Simulation summary

* double perovskite La2LiNbO6 (010) surface, thickness t = 11.5 Å: PBEsol surface energy γ 1.0 J m⁻²
* AuC2CuV4 (space group P-6m2): r²SCAN E_form -0.4 eV/atom
* BaZnGa (space group P63/mmc), (11-20) surface, 8.7 Å film: r²SCAN electronic DOS in a window of about ±0.2 eV centered on the Fermi energy 0.971 states/eV per atom
* B2CoMo2, (100) surface slab, thickness ~11 Å, Fe replacing the outermost Co atoms: PBEsol average nearest-neighbor distance ⟨d_NN⟩ 2.060 angstrom, height difference Δz between the highest and lowest atoms 9.653 angstrom, nearest-neighbour separation between a substitutional atom and the host film 2.124 angstrom
* Sr3YZn4 (space group P4/mmm), (110) surface, 5.3 Å film: HISS computed bandgap 0.0 eV
* Ir4MnV3 (space group Cmmm), nickel replacing iridium (Ni_Ir) (site 2 of 2), substitution level 1/16: PBEsol ΔE_sub 0.6 eV
* HfNbO8V2 (space group Cm), tantalum replacing vanadium (Ta_V) (6-fold site), substitution level 1/6: r²SCAN lattice constant a 12.64 angstrom, b-axis lattice constant 3.887 angstrom, c-axis lattice parameter 6.707 angstrom, mean dopant–neighbour distance over the 6 closest atoms 2.013 angstrom, relative change in volume per atom 2.045 %
* GeNO2 (space group Pm), gallium replacing germanium (GaGe) (site 2 of 2), substitution level 1/8: TM computed largest spacing between adjacent energy levels near the Fermi level 3.139 eV, computed energy of the lowest unoccupied state relative to the highest occupied state 0.019 eV
* WRh2Cu (space group I4/mmm): PET-OMAD-S (machine-learned potential) average volume per atom 13 Å3/atom
* ZrNbSb (space group I4/mmm), neutral Zr-on-Nb antisite, 30-atom cell, from the pure elements: SevenNet-0 (machine-learned potential) ΔE_f -0.4 eV
* Hf3PtS4Te4 (space group P2/m), 2D slab, 1L: r2SCAN+D3(BJ)-ATM E_form -1.0 eV/atom
* Cu5GePt2 (space group Pbam), silver replacing platinum (AgPt), substitution level 1/8: r2SCAN+SOC ΔE_sub 1.2 eV